Relaxed structures from a DFT study of an α-In2Se3-type monolayer of Al2SeTe2 (Te-Al-Se-Al-Te from the bottom)

They can include metastable forms, forms that only their symmetry keeps from distorting, and reference structures, such as a clean host or a free molecule. Many lattices were held, and may come from another functional.

A free-standing sheet (2 Al, 1 Se and 2 Te atoms), relaxed in r2SCAN+rVV10:
5
Lattice="3.4744 -2.0059 0 3.4744 2.0059 0 0 0 21" pbc="T T F"
Te 5.559 0 7.414
Al 0.926 0 8.761
Se 3.243 0 10.5
Al 5.559 0 12.239
Te 0.926 0 13.586

A free-standing sheet (2 Al, 1 Se and 2 Te atoms), relaxed in r2SCAN+rVV10:
5
Lattice="3.4744 -2.0059 0 3.4744 2.0059 0 0 0 21" pbc="T T F"
Te 0.002 0 7.206
Al 2.318 0 8.479
Se 2.316 0 10.794
Al 4.631 0 12.321
Te 6.947 0 13.701

A free-standing sheet (2 Al, 1 Se and 2 Te atoms), relaxed in r2SCAN+rVV10:
5
Lattice="3.4744 -2.0059 0 3.4744 2.0059 0 0 0 21" pbc="T T F"
Te 2.78 0 7.25
Al 5.096 0 8.523
Se 5.096 0 10.839
Al 2.78 0 12.373
Te 0.463 0 13.749

A free-standing sheet (2 Al, 1 Se and 2 Te atoms), relaxed in r2SCAN+rVV10 with the lattice free:
5
Lattice="3.3778 -1.9502 0 3.3778 1.9502 0 0 0 21" pbc="T T F"
Te 5.405 0 7.363
Al 0.901 0 8.759
Se 3.153 0 10.5
Al 5.405 0 12.241
Te 0.901 0 13.637

A free-standing sheet (2 Al, 1 Se and 2 Te atoms), relaxed in r2SCAN+rVV10 with the lattice free:
5
Lattice="3.5157 -2.0298 0 3.5402 2.0722 0 0 0 21" pbc="T T F"
Te 2.769 -1.311 7.172
Al 1.597 0.75 8.425
Se 2.586 0.428 10.5
Al 5.328 -0.906 12.575
Te 4.183 1.139 13.828

A free-standing sheet (2 Al, 1 Se and 2 Te atoms), relaxed in r2SCAN+rVV10 with the lattice free:
5
Lattice="3.4742 -2.0059 0 3.4742 2.0059 0 0 0 21" pbc="T T F"
Te 0 0 7.206
Al 2.316 0 8.479
Se 2.316 0 10.794
Al 4.632 0 12.321
Te 0 0 13.701

A free-standing sheet (2 Al, 1 Se and 2 Te atoms), relaxed in r2SCAN+rVV10 with the lattice free:
5
Lattice="3.4753 -2.0064 0 3.4753 2.0064 0 0 0 21" pbc="T T F"
Te 2.78 0 7.25
Al 5.097 0 8.523
Se 5.097 0 10.839
Al 2.78 0 12.373
Te 0.463 0 13.748

A free-standing sheet (2 Al, 1 Se and 2 Te atoms), relaxed in r2SCAN+rVV10:
5
Lattice="3.4744 -2.0059 0 3.4744 2.0059 0 0 0 21" pbc="T T F"
Te 2.716 -1.315 7.148
Al 1.546 0.698 8.438
Se 2.569 0.389 10.5
Al 5.264 -0.886 12.562
Te 4.118 1.114 13.852

A free-standing sheet (2 Al, 1 Se and 2 Te atoms), relaxed in r2SCAN+rVV10 while held at one point of the path of reversal:
5
Lattice="3.4744 -2.0059 0 3.4744 2.0059 0 0 0 21" pbc="T T F"
Te 2.715 -1.316 7.153
Al 1.545 0.697 8.443
Se 2.568 0.388 10.505
Al 5.266 -0.884 12.567
Te 4.119 1.115 13.857

A free-standing sheet (2 Al, 1 Se and 2 Te atoms), relaxed in r2SCAN:
5
Lattice="3.4886 -2.0141 0 3.4886 2.0141 0 0 0 21" pbc="T T F"
Te 5.582 0 7.416
Al 0.93 0 8.756
Se 3.256 0 10.5
Al 5.582 0 12.244
Te 0.93 0 13.584

A free-standing sheet (2 Al, 1 Se and 2 Te atoms), relaxed in r2SCAN:
5
Lattice="3.4886 -2.0141 0 3.4886 2.0141 0 0 0 21" pbc="T T F"
Te 0.001 0 7.21
Al 2.327 0 8.476
Se 2.325 0 10.793
Al 4.65 0 12.324
Te 6.976 0 13.697

A free-standing sheet (2 Al, 1 Se and 2 Te atoms), relaxed in r2SCAN:
5
Lattice="3.4886 -2.0141 0 3.4886 2.0141 0 0 0 21" pbc="T T F"
Te 2.791 0 7.254
Al 5.117 0 8.52
Se 5.117 0 10.838
Al 2.791 0 12.376
Te 0.465 0 13.745

A free-standing sheet (2 Al, 1 Se and 2 Te atoms), relaxed in r2SCAN with the lattice free:
5
Lattice="3.3897 -1.957 0 3.3897 1.957 0 0 0 21" pbc="T T F"
Te 5.423 0 7.364
Al 0.904 0 8.754
Se 3.164 0 10.5
Al 5.423 0 12.246
Te 0.904 0 13.636

A free-standing sheet (2 Al, 1 Se and 2 Te atoms), relaxed in r2SCAN with the lattice free:
5
Lattice="3.5378 -2.0425 0 3.5596 2.0803 0 0 0 21" pbc="T T F"
Te 2.811 -1.292 7.167
Al 1.629 0.778 8.409
Se 2.575 0.443 10.5
Al 5.35 -0.948 12.591
Te 4.196 1.106 13.833

A free-standing sheet (2 Al, 1 Se and 2 Te atoms), relaxed in r2SCAN with the lattice free:
5
Lattice="3.4889 -2.0143 0 3.4889 2.0143 0 0 0 21" pbc="T T F"
Te 0 0 7.21
Al 2.326 0 8.476
Se 2.326 0 10.793
Al 4.652 0 12.324
Te 0 0 13.697

A free-standing sheet (2 Al, 1 Se and 2 Te atoms), relaxed in r2SCAN with the lattice free:
5
Lattice="3.4895 -2.0147 0 3.4895 2.0147 0 0 0 21" pbc="T T F"
Te 2.792 0 7.255
Al 5.118 0 8.52
Se 5.118 0 10.838
Al 2.792 0 12.376
Te 0.465 0 13.744

A free-standing sheet (2 Al, 1 Se and 2 Te atoms), relaxed in r2SCAN:
5
Lattice="3.4886 -2.0141 0 3.4886 2.0141 0 0 0 21" pbc="T T F"
Te 2.753 -1.29 7.14
Al 1.578 0.732 8.422
Se 2.555 0.405 10.5
Al 5.272 -0.927 12.578
Te 4.122 1.08 13.86

A free-standing sheet (2 Al, 1 Se and 2 Te atoms), relaxed in r2SCAN while held at one point of the path of reversal:
5
Lattice="3.4886 -2.0141 0 3.4886 2.0141 0 0 0 21" pbc="T T F"
Te 2.756 -1.287 7.145
Al 1.58 0.736 8.426
Se 2.553 0.405 10.505
Al 5.27 -0.931 12.584
Te 4.12 1.077 13.865

A free-standing sheet (2 Al, 1 Se and 2 Te atoms), relaxed in PBEsol:
5
Lattice="3.4577 -1.9963 0 3.4577 1.9963 0 0 0 21" pbc="T T F"
Te 5.532 0 7.421
Al 0.922 0 8.786
Se 3.227 0 10.5
Al 5.532 0 12.214
Te 0.922 0 13.579

A free-standing sheet (2 Al, 1 Se and 2 Te atoms), relaxed in PBEsol:
5
Lattice="3.4577 -1.9963 0 3.4577 1.9963 0 0 0 21" pbc="T T F"
Te 0.001 0 7.191
Al 2.306 0 8.485
Se 2.305 0 10.815
Al 4.61 0 12.307
Te 6.914 0 13.703

A free-standing sheet (2 Al, 1 Se and 2 Te atoms), relaxed in PBEsol:
5
Lattice="3.4577 -1.9963 0 3.4577 1.9963 0 0 0 21" pbc="T T F"
Te 2.766 0 7.242
Al 5.071 0 8.536
Se 5.071 0 10.866
Al 2.766 0 12.365
Te 0.461 0 13.757

A free-standing sheet (2 Al, 1 Se and 2 Te atoms), relaxed in PBEsol with the lattice free:
5
Lattice="3.3296 -1.9223 0 3.3296 1.9223 0 0 0 21" pbc="T T F"
Te 5.327 0 7.339
Al 0.888 0 8.806
Se 3.108 0 10.5
Al 5.327 0 12.194
Te 0.888 0 13.661

A free-standing sheet (2 Al, 1 Se and 2 Te atoms), relaxed in PBEsol with the lattice free:
5
Lattice="3.4948 -2.0177 0 3.4024 1.8577 0 0 0 21" pbc="T T F"
Te 5.59 -0.219 7.345
Al 0.984 -0.211 8.737
Se 2.771 0.184 10.5
Al 5.714 -0.089 12.263
Te 1.035 -0.038 13.655

A free-standing sheet (2 Al, 1 Se and 2 Te atoms), relaxed in PBEsol with the lattice free:
5
Lattice="3.4549 -1.9947 0 3.4936 2.0617 0 0 0 21" pbc="T T F"
Te 6.051 0.578 7.228
Al 1.417 0.547 8.524
Se 2.689 0.351 10.5
Al 5.338 -0.64 12.476
Te 4.212 1.383 13.772

A free-standing sheet (2 Al, 1 Se and 2 Te atoms), relaxed in PBEsol with the lattice free:
5
Lattice="3.4576 -1.9963 0 3.4576 1.9963 0 0 0 21" pbc="T T F"
Te 0 0 7.191
Al 2.305 0 8.485
Se 2.305 0 10.815
Al 4.61 0 12.307
Te 0 0 13.703

A free-standing sheet (2 Al, 1 Se and 2 Te atoms), relaxed in PBEsol with the lattice free:
5
Lattice="3.4594 -1.9973 0 3.4594 1.9973 0 0 0 21" pbc="T T F"
Te 2.768 0 7.243
Al 5.074 0 8.536
Se 5.074 0 10.866
Al 2.768 0 12.365
Te 0.461 0 13.756

A free-standing sheet (2 Al, 1 Se and 2 Te atoms), relaxed in PBEsol:
5
Lattice="3.4577 -1.9963 0 3.4577 1.9963 0 0 0 21" pbc="T T F"
Te 5.719 0.092 7.349
Al 1.109 0.043 8.701
Se 2.784 0.256 10.5
Al 5.589 -0.184 12.299
Te 0.935 -0.208 13.651

A free-standing sheet (2 Al, 1 Se and 2 Te atoms), relaxed in PBEsol while held at one point of the path of reversal:
5
Lattice="3.4577 -1.9963 0 3.4577 1.9963 0 0 0 21" pbc="T T F"
Te 5.717 0.073 7.352
Al 1.109 0.008 8.715
Se 2.832 0.33 10.492
Al 5.558 -0.199 12.312
Te 0.92 -0.212 13.654

A free-standing sheet (2 Al, 1 Se and 2 Te atoms), relaxed in LDA:
5
Lattice="3.4335 -1.9823 0 3.4335 1.9823 0 0 0 21" pbc="T T F"
Te 5.494 0 7.435
Al 0.916 0 8.806
Se 3.205 0 10.5
Al 5.494 0 12.194
Te 0.916 0 13.565

A free-standing sheet (2 Al, 1 Se and 2 Te atoms), relaxed in LDA:
5
Lattice="3.4335 -1.9823 0 3.4335 1.9823 0 0 0 21" pbc="T T F"
Te 0 0 7.21
Al 2.289 0 8.496
Se 2.289 0 10.813
Al 4.578 0 12.295
Te -0.001 0 13.686

A free-standing sheet (2 Al, 1 Se and 2 Te atoms), relaxed in LDA:
5
Lattice="3.4335 -1.9823 0 3.4335 1.9823 0 0 0 21" pbc="T T F"
Te 2.747 0 7.26
Al 5.036 0 8.546
Se 5.036 0 10.863
Al 2.747 0 12.353
Te 0.458 0 13.738

A free-standing sheet (2 Al, 1 Se and 2 Te atoms), relaxed in LDA with the lattice free:
5
Lattice="3.3091 -1.9105 0 3.3091 1.9105 0 0 0 21" pbc="T T F"
Te 5.295 0 7.357
Al 0.882 0 8.816
Se 3.088 0 10.5
Al 5.295 0 12.184
Te 0.882 0 13.643

A free-standing sheet (2 Al, 1 Se and 2 Te atoms), relaxed in LDA with the lattice free:
5
Lattice="3.4723 -2.0047 0 3.3803 1.8454 0 0 0 21" pbc="T T F"
Te 5.551 -0.222 7.364
Al 0.975 -0.213 8.748
Se 2.755 0.181 10.5
Al 5.679 -0.084 12.252
Te 1.03 -0.034 13.636

A free-standing sheet (2 Al, 1 Se and 2 Te atoms), relaxed in LDA with the lattice free:
5
Lattice="3.4333 -1.9823 0 3.4333 1.9823 0 0 0 21" pbc="T T F"
Te 0.001 0 7.21
Al 2.29 0 8.496
Se 2.289 0 10.813
Al 4.577 0 12.295
Te 6.866 0 13.686

A free-standing sheet (2 Al, 1 Se and 2 Te atoms), relaxed in LDA with the lattice free:
5
Lattice="3.4352 -1.9833 0 3.4352 1.9833 0 0 0 21" pbc="T T F"
Te 2.748 0 7.261
Al 5.038 0 8.546
Se 5.038 0 10.863
Al 2.748 0 12.353
Te 0.458 0 13.737

A free-standing sheet (2 Al, 1 Se and 2 Te atoms), relaxed in LDA:
5
Lattice="3.4335 -1.9823 0 3.4335 1.9823 0 0 0 21" pbc="T T F"
Te 5.666 0.075 7.372
Al 1.09 0.025 8.718
Se 2.771 0.25 10.5
Al 5.559 -0.164 12.282
Te 0.937 -0.187 13.628

A free-standing sheet (2 Al, 1 Se and 2 Te atoms), relaxed in LDA while held at one point of the path of reversal:
5
Lattice="3.4335 -1.9823 0 3.4335 1.9823 0 0 0 21" pbc="T T F"
Te 5.666 0.056 7.374
Al 1.09 -0.009 8.732
Se 2.819 0.325 10.493
Al 5.528 -0.18 12.295
Te 0.921 -0.193 13.631
